Calculated properties

Formula  Symmetry  Method  Result
Co8Ge  I4/mmm  r2SCAN meta-GGA  absorption cross section per particle volume (C_abs/V) for a small sphere immersed in water, 400 to 700 nm 15 μm²/μm³; absorption cross section per particle volume (C_abs/V) for a small sphere immersed in water, 700 to 1350 nm 3.6 μm²/μm³
GaScS2  P6_3/mmc  r2SCAN + spin-orbit coupling  valence-band spin-splitting energy 0.00 meV; spin-splitting coefficient α_VB 0.00 eV Å; conduction band spin-splitting energy 0.00 meV; coefficient α of the linear-in-k spin splitting in the conduction band 0.00 eV Å
Ag5Pt4  Cm  r2SCAN meta-GGA  shear modulus μ 46.6 GPa; Young's modulus E 127 GPa; Poisson ratio 0.37; volumetric mass density 15 g/cm^3; K 158 GPa; A_U 0.91
Y2In3Al3  Pmmm  r2SCAN meta-GGA  ε′(633 nm) -7.1; ε_2 at 633 nm 41
ordered Mg2.5Zn0.5Ga2  P4/mmm  r2SCAN meta-GGA  unscreened plasma frequency 9.24 eV; √⟨v_F²⟩ 13.8 ×10⁵ m/s; bulk resistivity × electron mean free path 8.31 ×10⁻¹⁶ Ω m²; lowest plasma frequency ω_p 9.22 eV; highest plasma frequency ω_p in any direction 9.24 eV; electrical resistivity times electron mean free path (ρ·λ) for transport along the best axis 8.16 ×10⁻¹⁶ Ω m²
AuRb8I4Br3  R-3m  r2SCAN+rVV10  V/N 44 Å³ per atom
La4BaS5  C2/m  r2SCAN+rVV10  absorption cross section per particle volume (C_abs/V) for a small sphere immersed in water, 400 to 700 nm 31 μm²/μm³; absorption cross section per particle volume (C_abs/V) for a small sphere immersed in water, 700 to 1350 nm 26 μm²/μm³
RaPb3Br8  Pm-3m  r2SCAN+rVV10  principal EFG component V_zz at the Ra site 0.00 ×10²¹ V/m²; principal EFG component V_zz at the Pb site -1.51 ×10²¹ V/m²; η_Q(Pb) 0.00; principal EFG component V_zz at the Br site -8.85 ×10²¹ V/m²; η_Q(Br) 0.00; magnitude of the Br quadrupole coupling constant 66.0 MHz